Calculations on Ni(CH2CHCH2) adsorbed on Si-terminated NiSi2(111) with 7.8 × 10¹⁴ atoms/cm² of predeposited Si (in-plane cell area 1.15 nm²) with rev-vdW-DF2 (remark: the surface itself rearranges) yield a closest Ni(ads)–Si(surf) contact of 2.30 Å, a shortest Ni(adsorbate)–Ni(surface) bond length of 2.63 Å, a closest C(ads)–Si(surf) contact of 1.92 Å, a max. C-H bond length (adsorbate) of 1.11 Å, a max. Ni-C bond length (adsorbate) of 2.13 Å and a max. C-C bond length (adsorbate) of 1.50 Å.

With rev-vdW-DF2, we obtain for NiCl2 adsorbed on Ni-terminated δ-Ni2Si(100) (axes b < a < c) precovered with 5.7 I per nm² (1.05 nm² cell) (remark: it may split as it lands) a closest Ni(ads)–Si(surf) contact of 2.33 Å, a shortest Ni(adsorbate)–Ni(surface) bond length of 2.56 Å, a closest Cl(ads)–Ni(surf) contact of 2.24 Å and a r(Ni–Cl) within the adsorbate of 2.38 Å.

With rev-vdW-DF2, we obtain for Ni(Me-amd)2 adsorbed on Ni/Si-terminated NiSi(111) precovered with 3.9 CH3 per nm² (1.54 nm² cell, Me-amd: N,N'-dimethylacetamidinate) (remark: the layer rearranges into a higher form than its reference, and a lower one may exist) a closest Ni(ads)–Si(surf) contact of 2.18 Å, a shortest Ni(adsorbate)–Ni(surface) bond length of 2.66 Å, a closest N(ads)–Si(surf) contact of 1.82 Å, a max. Ni-N bond length (adsorbate) of 1.98 Å, a max. C-N bond length (adsorbate) of 1.47 Å and a max. C-C bond length (adsorbate) of 1.51 Å.